OH-terminated Si(111) (one OH per top Si) with 2.6 OH per nm² replaced by Cl (1.15 nm² slab cell) was studied in r²SCAN+rVV10 (remark: from a provisional projection), where its mean Cl-Si ICOHP for added Cl bonded to 1 Si equals -6.66 eV and its mean ICOBI per Cl–Si bond, added Cl with 1 Si neighbors equals 0.85.
4H-SiC(0001) with each top Si singly capped by H, 1.0 H per nm² of which are replaced by Cl (0.98 nm² slab cell) was studied in r²SCAN+rVV10 (remark: from a provisional projection; on the hexagonally stacked one of this polytype's two terraces), where its mean Cl-Si ICOHP for added Cl bonded to 1 Si equals -7.30 eV and its mean ICOBI per Cl–Si bond, added Cl with 1 Si neighbors equals 0.85.